Relaxed structures from a DFT study of Y on Ga's site at the threading edge (a-type) dislocation in GaN (P63mc)

They can include metastable forms and reference structures, such as a clean host or a free molecule. Learned potentials proposed many of the starting structures, and made any amorphous part.

The defect in the dipole's cell (Ga339N340Y), relaxed in r2SCAN:
680
Lattice="27.1075 0 -0.0001 1.6682 27.6389 -0.0003 0 0 10.3674" pbc="T T T"
Ga 19.484 0.2 0
Ga 22.848 0.244 0
Ga 16.123 0.283 -0.001
Ga 26.25 0.392 0
Ga 18.019 8.408 -0.001
Ga 19.611 11.143 0.001
Ga 22.692 11.148 -0.001
Ga 18.119 13.999 0
Ga 16.733 17.005 0
Ga 15.439 19.958 -0.001
Ga 21.149 22.344 0.028
Ga 19.443 25.138 0.004
Ga 22.855 25.128 0.007
Ga 16.02 25.336 -0.001
Ga 26.292 25.301 0.003
Ga 2.585 25.467 -0.001
Ga 22.641 16.62 0.084
Ga 23.867 19.768 0.091
Ga 21.112 19.209 0.287
N 18.019 8.415 1.947
N 21.155 8.371 1.946
N 24.296 8.425 1.945
N 14.923 8.556 1.946
N 27.403 8.574 1.943
N 3.314 8.807 1.933
N 11.906 8.772 1.938
N 6.129 9.203 1.885
N 9.088 9.171 1.89
N 19.617 11.157 1.939
N 22.688 11.162 1.939
N 16.578 11.297 1.94
N 25.736 11.3 1.938
N 1.619 11.544 1.936
N 13.589 11.523 1.938
N 4.554 11.838 1.92
N 10.659 11.814 1.923
N 7.613 11.945 1.916
N 21.146 13.895 1.925
N 18.135 14.021 1.934
N 24.171 14.009 1.925
N 15.166 14.279 1.939
N 27.138 14.29 1.937
N 3.012 14.533 1.932
N 12.193 14.519 1.934
N 6.065 14.665 1.93
N 9.152 14.66 1.931
N 19.663 16.704 1.905
N 16.742 17.027 1.94
N 25.552 17.029 1.924
N 1.445 17.252 1.937
N 13.753 17.25 1.939
N 4.506 17.39 1.937
N 7.607 17.436 1.938
N 10.704 17.39 1.939
N 18.41 19.759 1.917
N 15.416 19.972 1.938
N 26.887 19.96 1.929
N 2.881 20.095 1.941
N 12.331 20.106 1.943
N 6.031 20.17 1.944
N 9.192 20.175 1.944
N 19.485 0.174 1.966
N 22.845 0.212 1.965
N 16.127 0.255 1.966
N 12.728 0.443 1.966
N 26.247 0.355 1.962
N 2.547 0.525 1.963
N 9.323 0.641 1.969
N 5.95 0.672 1.969
N 17.84 2.915 1.961
N 21.157 2.89 1.96
N 14.499 3.029 1.963
N 24.491 2.951 1.96
N 0.761 3.09 1.96
N 11.101 3.229 1.968
N 4.179 3.278 1.966
N 7.642 3.446 1.98
N 19.527 5.619 1.955
N 22.79 5.628 1.955
N 16.261 5.69 1.957
N 26.074 5.717 1.956
N 12.961 5.843 1.962
N 2.295 5.882 1.96
N 9.561 6.116 1.973
N 5.71 6.159 1.971
N 22.628 16.673 1.992
N 23.894 19.785 2.011
N 21.151 22.33 1.988
N 17.58 22.527 1.964
N 24.731 22.524 1.961
N 14.195 22.741 1.956
N 28.122 22.707 1.955
N 4.333 22.839 1.953
N 7.618 22.894 1.954
N 10.895 22.862 1.955
N 19.446 25.112 1.973
N 22.853 25.098 1.975
N 16.023 25.306 1.965
N 26.29 25.263 1.965
N 2.583 25.434 1.959
N 12.632 25.503 1.962
N 5.951 25.567 1.96
N 9.288 25.596 1.962
N 21.131 19.516 2.084
Ga 19.492 2.024 2.591
Ga 16.149 2.104 2.591
Ga 22.834 2.058 2.59
Ga 26.208 2.191 2.591
Ga 12.764 2.289 2.593
Ga 2.506 2.365 2.593
Ga 5.935 2.533 2.596
Ga 9.341 2.502 2.596
Ga 21.159 4.731 2.59
Ga 17.877 4.757 2.59
Ga 24.451 4.79 2.589
Ga 0.67 4.924 2.59
Ga 14.576 4.87 2.59
Ga 4.066 5.116 2.593
Ga 11.206 5.07 2.595
Ga 7.654 5.312 2.633
Ga 16.423 7.528 2.593
Ga 19.573 7.457 2.592
Ga 22.742 7.466 2.591
Ga 25.901 7.552 2.591
Ga 1.902 7.703 2.591
Ga 13.325 7.671 2.593
Ga 4.907 7.918 2.59
Ga 10.312 7.884 2.593
Ga 18.058 10.248 2.592
Ga 21.154 10.202 2.592
Ga 24.251 10.258 2.591
Ga 15.012 10.396 2.591
Ga 27.308 10.412 2.589
Ga 3.191 10.646 2.585
Ga 12.021 10.617 2.587
Ga 6.107 10.99 2.584
Ga 9.106 10.967 2.586
Ga 19.61 12.976 2.59
Ga 22.688 12.983 2.589
Ga 16.578 13.129 2.59
Ga 25.731 13.13 2.586
Ga 1.599 13.388 2.585
Ga 13.604 13.369 2.587
Ga 4.572 13.648 2.587
Ga 10.636 13.629 2.588
Ga 7.608 13.745 2.587
Ga 21.124 15.691 2.591
Ga 18.116 15.838 2.586
Ga 24.2 15.819 2.591
Ga 15.175 16.124 2.588
Ga 27.123 16.135 2.585
Ga 12.19 16.349 2.588
Ga 3.014 16.36 2.587
Ga 6.068 16.484 2.587
Ga 9.145 16.48 2.588
Ga 19.667 18.49 2.607
Ga 22.608 18.497 2.611
Ga 16.839 18.877 2.584
Ga 25.471 18.866 2.596
Ga 1.371 19.089 2.582
Ga 13.833 19.088 2.588
Ga 4.474 19.22 2.586
Ga 10.743 19.22 2.588
Ga 7.612 19.265 2.587
Ga 19.238 21.466 2.579
Ga 23.062 21.504 2.591
Ga 15.813 21.777 2.578
Ga 26.493 21.763 2.575
Ga 2.712 21.919 2.582
Ga 12.508 21.932 2.583
Ga 5.989 22 2.585
Ga 9.246 22.006 2.585
Ga 21.146 24.194 2.587
Ga 17.688 24.363 2.585
Ga 24.615 24.353 2.585
Ga 28.032 24.535 2.586
Ga 14.282 24.575 2.586
Ga 4.295 24.672 2.587
Ga 7.624 24.731 2.588
Ga 10.938 24.699 2.588
Ga 19.461 26.974 2.59
Ga 22.837 26.958 2.59
Ga 26.244 27.101 2.59
Ga 16.059 27.151 2.59
Ga 2.546 27.269 2.59
Ga 12.658 27.349 2.59
Ga 5.942 27.411 2.59
Ga 9.298 27.444 2.591
Ga 7.599 8.457 2.716
N 21.16 4.747 4.547
N 17.88 4.772 4.548
N 24.449 4.81 4.546
N 0.664 4.947 4.548
N 16.429 7.523 4.537
N 19.574 7.458 4.538
N 22.74 7.468 4.538
N 25.893 7.551 4.535
N 1.883 7.692 4.529
N 13.342 7.658 4.533
N 4.869 7.891 4.519
N 10.345 7.857 4.523
N 7.595 8.16 4.509
N 18.05 10.234 4.532
N 21.153 10.194 4.532
N 24.257 10.247 4.531
N 15.002 10.376 4.532
N 27.317 10.392 4.529
N 3.199 10.627 4.525
N 12.011 10.595 4.528
N 6.12 10.948 4.501
N 9.089 10.921 4.505
N 19.598 12.956 4.525
N 22.694 12.966 4.526
N 16.559 13.105 4.528
N 25.752 13.105 4.523
N 13.586 13.345 4.53
N 1.615 13.365 4.528
N 4.587 13.626 4.519
N 10.62 13.604 4.521
N 7.606 13.723 4.516
N 21.114 15.659 4.504
N 18.094 15.807 4.521
N 24.226 15.786 4.509
N 15.164 16.1 4.53
N 27.135 16.112 4.532
N 3.024 16.342 4.529
N 12.178 16.329 4.53
N 6.072 16.47 4.527
N 9.14 16.465 4.528
N 19.644 18.43 4.508
N 22.647 18.434 4.541
N 25.468 18.842 4.527
N 16.846 18.853 4.525
N 1.373 19.076 4.53
N 13.836 19.071 4.535
N 4.476 19.214 4.534
N 10.744 19.212 4.536
N 7.613 19.26 4.535
N 26.489 21.775 4.55
N 2.709 21.931 4.546
N 12.512 21.94 4.547
N 5.989 22.011 4.545
N 9.248 22.015 4.545
N 19.493 2.047 4.554
N 16.147 2.129 4.555
N 22.835 2.085 4.553
N 26.209 2.225 4.551
N 12.76 2.32 4.558
N 2.507 2.399 4.556
N 9.337 2.526 4.567
N 5.936 2.557 4.566
N 14.581 4.887 4.55
N 4.06 5.142 4.557
N 11.208 5.095 4.56
N 7.648 5.324 4.592
N 19.219 21.501 4.566
N 23.064 21.535 4.563
N 15.815 21.785 4.551
N 21.146 24.206 4.569
N 17.685 24.399 4.557
N 24.616 24.392 4.554
N 14.28 24.601 4.553
N 28.032 24.568 4.55
N 4.297 24.698 4.55
N 10.938 24.72 4.551
N 7.625 24.751 4.55
N 19.46 26.998 4.56
N 22.838 26.984 4.56
N 26.247 27.138 4.554
N 16.055 27.184 4.557
N 2.549 27.304 4.553
N 5.945 27.44 4.556
N 12.653 27.377 4.558
N 9.297 27.468 4.557
Ga 22.639 16.591 5.14
Ga 23.881 19.779 5.143
Ga 19.484 0.2 5.183
Ga 22.848 0.243 5.183
Ga 16.123 0.283 5.182
Ga 26.25 0.392 5.182
Ga 12.724 0.474 5.182
Ga 2.55 0.56 5.182
Ga 5.95 0.696 5.182
Ga 9.321 0.663 5.182
Ga 17.84 2.936 5.181
Ga 21.158 2.912 5.181
Ga 24.493 2.978 5.18
Ga 0.761 3.122 5.179
Ga 14.498 3.054 5.18
Ga 4.18 3.312 5.179
Ga 11.098 3.26 5.18
Ga 7.641 3.456 5.181
Ga 19.528 5.628 5.179
Ga 22.789 5.64 5.179
Ga 16.265 5.698 5.178
Ga 26.071 5.729 5.176
Ga 2.289 5.894 5.17
Ga 12.967 5.852 5.173
Ga 9.558 6.138 5.169
Ga 5.714 6.189 5.167
Ga 18.018 8.406 5.182
Ga 21.155 8.366 5.181
Ga 24.296 8.418 5.18
Ga 14.926 8.54 5.182
Ga 27.401 8.559 5.179
Ga 11.913 8.749 5.18
Ga 3.305 8.785 5.177
Ga 6.157 9.147 5.156
Ga 9.054 9.113 5.159
Ga 19.61 11.14 5.183
Ga 22.693 11.145 5.182
Ga 16.565 11.276 5.183
Ga 25.749 11.278 5.18
Ga 1.63 11.521 5.177
Ga 13.576 11.499 5.178
Ga 4.574 11.81 5.173
Ga 10.637 11.784 5.174
Ga 7.611 11.92 5.171
Ga 21.142 13.866 5.187
Ga 18.116 13.992 5.182
Ga 24.19 13.978 5.185
Ga 15.148 14.255 5.178
Ga 27.154 14.265 5.176
Ga 3.029 14.511 5.177
Ga 12.175 14.496 5.179
Ga 6.071 14.65 5.177
Ga 9.143 14.644 5.178
Ga 19.647 16.647 5.202
Ga 16.732 17.007 5.176
Ga 25.557 17.006 5.183
Ga 1.453 17.237 5.177
Ga 13.744 17.231 5.182
Ga 4.512 17.38 5.18
Ga 7.608 17.429 5.18
Ga 10.698 17.378 5.182
Ga 18.435 19.739 5.199
Ga 15.433 19.959 5.182
Ga 26.878 19.954 5.178
Ga 2.877 20.095 5.179
Ga 12.339 20.101 5.182
Ga 6.031 20.173 5.18
Ga 9.194 20.176 5.181
Ga 21.157 22.34 5.232
Ga 17.581 22.556 5.183
Ga 24.73 22.56 5.193
Ga 28.119 22.734 5.178
Ga 14.201 22.759 5.18
Ga 4.332 22.858 5.179
Ga 7.619 22.91 5.18
Ga 10.898 22.877 5.18
Ga 19.444 25.136 5.186
Ga 22.855 25.126 5.186
Ga 16.02 25.336 5.183
Ga 26.291 25.301 5.184
Ga 2.585 25.468 5.182
Ga 12.631 25.527 5.182
Ga 5.953 25.593 5.181
Ga 9.289 25.617 5.181
Ga 21.135 19.229 5.251
N 22.614 16.45 7.011
N 21.073 19.63 7.023
N 24.02 19.94 7.027
N 19.483 0.179 7.149
N 22.848 0.219 7.149
N 16.126 0.257 7.15
N 12.728 0.443 7.149
N 26.252 0.362 7.145
N 2.55 0.528 7.146
N 17.839 2.916 7.144
N 21.156 2.891 7.144
N 14.498 3.029 7.146
N 24.493 2.953 7.143
N 0.763 3.092 7.144
N 4.18 3.278 7.149
N 19.526 5.617 7.139
N 22.79 5.627 7.138
N 16.26 5.689 7.141
N 26.076 5.716 7.139
N 12.961 5.843 7.146
N 2.297 5.882 7.143
N 18.015 8.408 7.13
N 21.154 8.365 7.13
N 24.298 8.419 7.129
N 14.923 8.556 7.13
N 27.407 8.569 7.126
N 3.315 8.808 7.117
N 11.906 8.772 7.121
N 6.129 9.204 7.068
N 9.088 9.171 7.073
N 19.608 11.138 7.121
N 22.689 11.145 7.12
N 16.577 11.297 7.124
N 25.744 11.283 7.121
N 1.619 11.546 7.12
N 13.587 11.523 7.122
N 4.555 11.838 7.103
N 10.659 11.814 7.106
N 7.613 11.945 7.1
N 21.125 13.84 7.114
N 18.134 14.022 7.118
N 24.191 13.956 7.116
N 15.164 14.278 7.122
N 27.135 14.294 7.121
N 3.012 14.533 7.115
N 12.192 14.519 7.118
N 6.065 14.665 7.114
N 9.151 14.66 7.115
N 19.678 16.71 7.123
N 16.74 17.024 7.118
N 25.514 17.049 7.132
N 1.437 17.254 7.12
N 13.752 17.25 7.123
N 4.504 17.39 7.122
N 7.606 17.436 7.122
N 10.703 17.39 7.123
N 18.378 19.763 7.127
N 15.409 19.971 7.122
N 26.936 19.984 7.116
N 2.894 20.098 7.124
N 12.329 20.106 7.127
N 6.035 20.171 7.127
N 9.192 20.175 7.128
N 17.586 22.529 7.147
N 14.197 22.741 7.141
N 28.132 22.721 7.136
N 4.336 22.841 7.137
N 7.619 22.895 7.137
N 10.896 22.862 7.139
N 16.024 25.306 7.149
N 26.302 25.285 7.146
N 2.588 25.44 7.143
N 12.633 25.503 7.146
N 5.953 25.569 7.144
N 9.289 25.596 7.145
N 9.323 0.641 7.153
N 5.951 0.673 7.152
N 11.101 3.229 7.151
N 7.642 3.446 7.164
N 9.561 6.116 7.157
N 5.711 6.16 7.154
N 21.174 22.366 7.187
N 24.761 22.591 7.153
N 19.447 25.119 7.157
N 22.858 25.118 7.156
Ga 19.697 18.54 7.735
Ga 25.506 18.929 7.75
Ga 19.263 21.47 7.744
Ga 23.12 21.557 7.745
Ga 19.491 2.027 7.775
Ga 16.148 2.106 7.775
Ga 22.834 2.063 7.774
Ga 26.211 2.196 7.775
Ga 12.763 2.289 7.777
Ga 2.507 2.366 7.777
Ga 5.936 2.533 7.78
Ga 9.341 2.502 7.78
Ga 21.159 4.731 7.774
Ga 17.876 4.757 7.774
Ga 24.452 4.791 7.773
Ga 0.672 4.925 7.773
Ga 14.575 4.869 7.774
Ga 4.067 5.116 7.777
Ga 11.205 5.07 7.779
Ga 7.654 5.313 7.817
Ga 16.421 7.525 7.777
Ga 19.572 7.454 7.775
Ga 22.742 7.463 7.775
Ga 25.902 7.55 7.775
Ga 1.905 7.701 7.775
Ga 13.324 7.671 7.777
Ga 4.907 7.919 7.774
Ga 10.312 7.884 7.777
Ga 18.051 10.238 7.777
Ga 21.151 10.194 7.775
Ga 24.254 10.25 7.775
Ga 15.01 10.396 7.775
Ga 27.314 10.404 7.774
Ga 3.191 10.648 7.769
Ga 12.021 10.616 7.771
Ga 6.107 10.991 7.768
Ga 9.105 10.967 7.769
Ga 19.59 12.951 7.778
Ga 22.686 12.961 7.771
Ga 16.576 13.131 7.773
Ga 25.749 13.107 7.775
Ga 1.599 13.392 7.768
Ga 13.602 13.368 7.77
Ga 4.572 13.649 7.77
Ga 10.636 13.629 7.771
Ga 7.607 13.745 7.77
Ga 21.123 15.632 7.768
Ga 18.115 15.843 7.772
Ga 24.183 15.763 7.759
Ga 15.174 16.122 7.77
Ga 27.109 16.143 7.768
Ga 12.189 16.348 7.772
Ga 3.009 16.359 7.77
Ga 6.066 16.483 7.771
Ga 9.144 16.479 7.772
Y 22.652 18.47 7.815
Ga 16.824 18.866 7.774
Ga 1.394 19.089 7.772
Ga 13.829 19.088 7.772
Ga 4.482 19.22 7.771
Ga 10.743 19.22 7.772
Ga 7.614 19.264 7.771
Ga 15.818 21.774 7.76
Ga 26.504 21.786 7.755
Ga 2.716 21.922 7.765
Ga 12.509 21.932 7.767
Ga 5.991 22.001 7.768
Ga 9.247 22.006 7.769
Ga 21.153 24.218 7.774
Ga 17.691 24.364 7.768
Ga 24.626 24.398 7.776
Ga 28.037 24.546 7.77
Ga 14.283 24.575 7.77
Ga 4.297 24.674 7.771
Ga 7.625 24.732 7.771
Ga 10.939 24.699 7.771
Ga 19.46 26.978 7.773
Ga 22.837 26.97 7.774
Ga 26.251 27.115 7.775
Ga 16.059 27.151 7.774
Ga 2.549 27.273 7.774
Ga 12.658 27.349 7.774
Ga 5.943 27.412 7.774
Ga 9.298 27.444 7.774
Ga 7.599 8.457 7.899
N 19.492 2.048 9.738
N 16.147 2.13 9.739
N 22.835 2.086 9.737
N 26.21 2.225 9.736
N 12.76 2.32 9.742
N 2.507 2.399 9.74
N 5.936 2.557 9.75
N 21.16 4.748 9.731
N 17.88 4.773 9.732
N 24.449 4.811 9.73
N 0.664 4.948 9.732
N 14.581 4.888 9.734
N 4.06 5.142 9.741
N 11.208 5.095 9.743
N 16.43 7.524 9.721
N 19.574 7.459 9.722
N 22.74 7.47 9.722
N 25.893 7.552 9.719
N 1.882 7.693 9.713
N 13.343 7.658 9.717
N 4.869 7.892 9.702
N 10.345 7.857 9.707
N 7.595 8.16 9.692
N 18.051 10.236 9.718
N 21.153 10.195 9.717
N 24.257 10.248 9.716
N 15.003 10.377 9.716
N 27.316 10.395 9.714
N 3.199 10.628 9.709
N 12.011 10.595 9.712
N 6.12 10.949 9.685
N 9.089 10.921 9.689
N 19.599 12.962 9.713
N 22.694 12.966 9.708
N 16.562 13.109 9.712
N 25.75 13.11 9.712
N 13.587 13.345 9.714
N 1.614 13.368 9.711
N 4.586 13.626 9.703
N 10.62 13.604 9.705
N 7.606 13.723 9.7
N 21.151 15.682 9.705
N 18.1 15.816 9.702
N 24.188 15.811 9.7
N 15.167 16.101 9.714
N 27.128 16.115 9.709
N 3.021 16.343 9.711
N 12.179 16.329 9.714
N 6.071 16.47 9.711
N 9.14 16.465 9.712
N 19.713 18.477 9.667
N 16.854 18.846 9.713
N 25.426 18.866 9.697
N 1.364 19.074 9.718
N 13.84 19.071 9.72
N 4.473 19.214 9.719
N 10.745 19.212 9.72
N 7.612 19.26 9.72
N 19.23 21.51 9.739
N 23.09 21.507 9.745
N 15.82 21.783 9.734
N 26.494 21.779 9.73
N 2.709 21.931 9.729
N 12.513 21.939 9.731
N 5.989 22.011 9.728
N 9.248 22.014 9.729
N 17.686 24.4 9.741
N 24.616 24.397 9.745
N 14.281 24.6 9.737
N 28.033 24.568 9.735
N 4.297 24.697 9.734
N 10.938 24.719 9.735
N 7.625 24.751 9.734
N 19.46 26.999 9.744
N 22.838 26.986 9.744
N 26.248 27.139 9.739
N 16.055 27.184 9.741
N 2.549 27.305 9.738
N 5.945 27.439 9.74
N 12.653 27.377 9.741
N 9.297 27.468 9.741
N 9.337 2.525 9.751
N 7.648 5.324 9.775
N 21.149 24.213 9.755
N 22.621 18.451 9.98
Ga 6.157 9.147 10.34
Ga 9.054 9.113 10.343
Ga 12.724 0.474 10.366
Ga 2.55 0.56 10.366
Ga 5.95 0.696 10.366
Ga 9.321 0.663 10.366
Ga 17.84 2.936 10.365
Ga 21.158 2.912 10.365
Ga 24.493 2.979 10.364
Ga 0.761 3.122 10.364
Ga 14.498 3.054 10.364
Ga 4.18 3.312 10.363
Ga 11.098 3.26 10.364
Ga 7.641 3.456 10.365
Ga 19.528 5.629 10.363
Ga 22.789 5.64 10.362
Ga 16.265 5.699 10.362
Ga 26.07 5.73 10.36
Ga 2.289 5.895 10.354
Ga 12.967 5.852 10.357
Ga 9.558 6.138 10.353
Ga 5.713 6.189 10.351
Ga 21.155 8.368 10.365
Ga 24.296 8.42 10.364
Ga 14.926 8.541 10.366
Ga 27.4 8.561 10.364
Ga 11.913 8.749 10.364
Ga 3.305 8.786 10.361
Ga 16.566 11.279 10.366
Ga 25.747 11.282 10.366
Ga 1.629 11.523 10.36
Ga 13.577 11.499 10.363
Ga 4.574 11.81 10.357
Ga 10.638 11.784 10.358
Ga 7.611 11.92 10.355
Ga 21.145 13.875 10.366
Ga 24.185 13.988 10.361
Ga 15.149 14.255 10.363
Ga 27.154 14.269 10.361
Ga 3.029 14.511 10.362
Ga 12.175 14.496 10.363
Ga 6.071 14.65 10.361
Ga 9.143 14.644 10.362
Ga 19.655 16.67 10.351
Ga 25.553 17.015 10.35
Ga 1.45 17.234 10.364
Ga 13.745 17.23 10.365
Ga 4.51 17.38 10.364
Ga 7.607 17.428 10.364
Ga 10.699 17.377 10.365
Ga 18.445 19.744 10.351
Ga 26.867 19.954 10.357
Ga 2.873 20.094 10.365
Ga 12.341 20.101 10.366
Ga 6.029 20.172 10.365
Ga 9.195 20.175 10.365
Ga 17.584 22.556 10.366
Ga 24.731 22.556 10.365
Ga 28.119 22.733 10.363
Ga 14.203 22.758 10.363
Ga 4.332 22.858 10.363
Ga 7.619 22.909 10.364
Ga 10.899 22.877 10.364
Ga 12.631 25.526 10.365
Ga 5.953 25.592 10.365
Ga 9.289 25.617 10.365
